Computed values

r2SCAN molecular dynamics run on initially bare TiN(100), then modified (N replaced by 2 O: 2.8 per nm²), recoil ejection of TiO from the surface, kick along the outward normal to the group TiO as a whole, which has 3 Ti-N and 2 Ti-O bonds to the surface and whose Ti lies 1.64 Å below the highest atom, 0.71 nm² cell at 0 K, one trajectory after a recoil of 6.981 eV finished: max. TiO restoring force = 3.58 eV/Å, vertical displacement of TiO at maximum force = 0.930 Å, outgoing polar angle θ_out of TiO at the point of escape = 0 °, lateral center-of-mass kinetic energy of TiO upon detachment from the surface = 0.00 eV, internal (rotational + vibrational) kinetic energy of the ejected TiO as it comes clear = 0.00 eV, slab KE as the TiO fragment clears the surface = 0.29 eV